Simulation summary

Ge2HfNi2(100) surface [P4/nmm], 7.5 Å thick by r2SCAN-L (remark: doubtful: it includes the strain energy of another functional's geometry) -> surface formation energy 1.48 J/m²
Se4Ta7Y [C2/m], near configuration by PET-OMAD-S (machine-learned potential) (remark: doubtful: it includes the strain energy of another functional's geometry) -> pair interaction energy (negative = attractive) -0.398 eV
Ca3Pd2 [P4/mbm], neutral nitrogen interstitial, palladium-rich, 30 atoms/cell by HSE06 (remark: doubtful: it includes the strain energy of another functional's geometry) -> formation energy E_f -1.18 eV
AlAsIn4P3Sb [Cm] by PBEsol -> average volume per atom 26.5 A^3/atom